CH₂CHCCH on the Si-terminated IrSi(011) surface (axes b < a < c); detailed balance with unit sticking on optB88-vdW//rev-vdW-DF2 (remark: the same calculation in rev-vdW-DF2 missed its lab check on binding energies); base-10 logarithm of the desorption rate constant in s⁻¹ at 200 °C -6.8; base-10 logarithm of the desorption rate constant in s⁻¹ at 300 °C -2.2; base-10 logarithm of the desorption rate constant in s⁻¹ at 400 °C 1.0
Mo-doped t-HfO₂ (P42/nmc) with 12.5% of cation sites substituted and 6.25% of cation sites vacant for charge compensation, stress-free, one quasi-random Hf26Mo4O64 cell; DFT-r2SCAN (remark: not checked against measurements; the tetragonal cell is distorted, and is tetragonal only on average); shortest axis of the pseudocubic unit cell 5.051 Å; intermediate pseudocubic lattice parameter 5.074 Å; longest pseudocubic lattice parameter 5.280 Å
gaseous disilane (Si2H6), Si atom (bonded to 3 H and Si; one of 2 alike), isolated molecule; r2SCAN ΔSCF on r2SCAN+rVV10 geometries; Si 2p3/2 ionization potential (IP, relative to vacuum, aligned to one experimental line) 106.58 eV; Si 2p3/2 chemical shift referenced to the silicon atom bonded to 4 H in the free SiH₄ molecule -0.52 eV; initial-state contribution to the Si 2p3/2 core-level shift relative to Si bonded to 4 H in gas-phase SiH₄ 0.03 eV; final-state term of ΔBE(Si 2p3/2) vs. gas-phase SiH₄ (reference Si bonded to 4 H) -0.55 eV
CCHCHC(ads) on TiN(100) with N/Ti termination; rev-vdW-DF2 (remark: this method missed its lab check); energy of formation from CH₄(g) and H₂(g) 6.94 eV
gaseous Mn(MeCp)(CO)2, name: dicarbonyl(methylcyclopentadienyl)manganese; binary-encounter-Bethe (BEB) theory on Hartree-Fock orbitals with an ωB97M-V threshold (remark: not checked against measurements; Hartree-Fock's electronic state may differ from DFT's; a ground state's spin is unsure); total electron ionization (EI) cross-section maximum 20.4 Å²; position of the maximum in the electron ionisation cross-section 86 eV
gaseous InMe(dmae)⁺, singlet, cation of: (2-dimethylaminoethoxo)(methyl)indium; ωB97X-D3(BJ); center-to-ligand In-C separation 2.086 Å; In–O distance 1.948 Å; In–N distance 2.249 Å; C–In–N angle 124 deg; C–In–O angle 152 deg; N–In–O angle 84 deg
sublimation 1/2 Ga2(tBu-dad)2H2(s) → GaC10H21N2(g), molecular crystal, space group P21/c, 2 formula units per primitive cell, an ordered model of a disordered crystal; r2SCAN+rVV10//rev-vdW-DF2 (remark: the same calculation in rev-vdW-DF2 missed its lab check on differences between like compounds); ΔE_sub (static, no vibrations) 134.6 kJ mol⁻¹; ΔH_sub(298 K) estimated as ΔE_static − 2RT 129.7 kJ mol⁻¹
3-atom Al cluster on θ-TaN(0001) terminated by one monolayer of NH in the next N positions, unreacted with the surface; RPBE (remark: the same calculation in r2SCAN+rVV10 missed its lab check; an idealized termination); energy of the heaped or upright form less the flat-lying form -0.49 eV
reaction SiN(CH3)2* → N(CH3)2* + Si* on Si-terminated MnP-type RhSi(011) (axes b < a < c); optB88-vdW//rev-vdW-DF2 (remark: the same calculation in rev-vdW-DF2 missed its lab check); forward barrier E_a,fwd, referenced to the adsorbed reactant 0.14 eV
the reaction cyclo[C(CHC)CH(O)CCHCHCH]* → cyclo[C(CHC)CCHCHCCH(O)]* + H* on Ru(10-15); harmonic transition-state theory on optB88-vdW//rev-vdW-DF2 (remark: the same calculation in rev-vdW-DF2 missed its lab check on barriers); log10(k_1/s⁻¹), forward step, T = 200 °C 6.0; log10(k_1/s⁻¹), forward step, T = 300 °C 7.2; log10(k_1/s⁻¹), forward step, T = 400 °C 8.1; log10(k_rev/s⁻¹) at 300 °C, per site at unit coverages 7.3
nitrogen-on-oxygen substitutional defect in In₂O₃ (amorphous), at an O site originally bonded to In at 2.12 Å, In at 2.13 Å, In at 2.26 Å, In at 2.36 Å; DFT-HSE06 (remark: a learned potential made the glass; not checked against measurements, and a related check on crystals missed; a single hole may be bound too weakly; one site in one model); effective correlation energy U -0.33 eV
amorphous 3:1:1 indium-gallium-zinc oxide, O atom (neighbours In at 2.05 Å (which has 5 O), In at 2.25 Å (5 O), In at 2.27 Å (5 O), In at 2.32 Å (6 O)), defect-free, quenched sample 1; DFT-r2SCAN (remark: not checked against measurements; a learned potential made the glass); initial-state O 1s core-level binding energy shift relative to the O average in the defect-free film 0.20 eV
gas-phase dissociative ionization e⁻ + SiEt(NMe2) → SiEt⁺ + NMe2 + 2 e⁻; r2SCAN-D4//ωB97X-D3(BJ) (remark: not checked against measurements); reaction threshold energy from thermochemistry at 0 K 10.62 eV
ligand redistribution Ga(CH₃)₃(g) + Zn(C₂H₅)₂(g) → Ga(C₂H₅)(CH₃)₂(g) + Zn(C₂H₅)(CH₃)(g); r2SCAN-D4//ωB97X-D3(BJ) (remark: not checked against measurements); ΔH of reaction at 298 K -5.8 kJ mol⁻¹
amorphous 4:1:1 indium-gallium-zinc oxide, O atom (neighbours Ga at 1.86 Å (which has 4 O), In at 2.05 Å (5 O), In at 2.10 Å (5 O)), defect-free, quenched sample 3, 1 eV broadening, energy scale calibrated to ZnO's measured peak; r2SCAN with a full core hole (remark: such values missed their lab check; a learned potential made the glass); photon energy at which the O K-edge absorption cross section first reaches 0.25 Mb 531.91 eV; O K-edge XAS centroid (528–548 eV) 538.83 eV; O K-edge XAS peak position (1st of 4 peaks) 534.3 eV; position of the 2nd of 4 oxygen K-edge absorption peaks 538.0 eV; O K-edge XANES peak position (peak 3 of 4) 540.6 eV; O K-edge XAS peak position (4th of 4 peaks) 543.2 eV
bare (110) face of NiAl, surface Ni atom (bonded to 6 Al and 4 Ni, and to Cl of the adsorbate; 0.1 Å below the adsorbate-free surface's top heavy atom) beside reacted SiH3Cl (split into SiH3 (on Ni) and Cl (on Al and Ni)), coverage 1.08 per nm²; RPBE ΔSCF on r2SCAN+rVV10 geometries (remark: its lab check passed, but had no case like this; other products may be lower); Ni 2p3/2 binding energy (referenced to the Fermi level, calibrated to one measured line) 852.41 eV; nickel 2p3/2 core-electron binding energy shift (ΔCEBE) from the same level in the substrate -0.46 eV